Calculations on Fe3ScSi2 (Pmmn) with r2SCAN yield a compression modulus of 140 GPa.
With r2SCAN, we obtain for YPt2Au3 (Imm2) a formation energy of -0.6 eV atom⁻¹.
Calculations on HoBr2F (Cmcm) with HSE06 (remark: 4f levels left out) yield a computed Eg of 5.5 eV.
Calculations on InSbS3 (P21/m) with r2SCAN+rVV10 yield a compression modulus of 41 GPa.
Calculations on YAlSe3 (P21/c) (temperature: 300) with r2SCAN yield a maximum directional lattice thermal conductivity at room temperature from the Boltzmann transport equation with r2SCAN of 0.95 W/mK, an isotope-pure κph at room temperature, averaged over directions (BTE, r2SCAN) of 0.90 W/mK, a four-phonon scattering fraction for heat-carrying modes at room temperature from the Boltzmann transport equation with r2SCAN of 17.0 %, a mean free path above which phonons carry half of the heat at room temperature (Boltzmann transport, r²SCAN) of 11.2 nm, an aa component of the lattice thermal conductivity tensor at room temperature (BTE with r2SCAN force constants) of 0.86 W/mK and a lattice thermal conductivity along the b axis at room temperature (BTE, r2SCAN) of 0.95 W/mK.
Calculations on La2Te (Pnma) with r2SCAN yield a modulus of elasticity in shear of 19 GPa and a modulus of elasticity of 49 GPa.
With r2SCAN, we obtain for monoclinic gadolinium molybdate a mean free path above which phonons carry half of the heat at room temperature (Boltzmann transport, r²SCAN) of 2.0 nm and a four-phonon scattering fraction for heat-carrying modes at room temperature from the Boltzmann transport equation with r2SCAN of 19.0 %.
Calculations on Y2HfO5 (Pnma) with r2SCAN yield a mass density of 6.61 g/cm³, a formation energy ΔEcp relative to the most competing phases of 33 meV/atom and a cohesion energy of 7.44 eV atom⁻¹.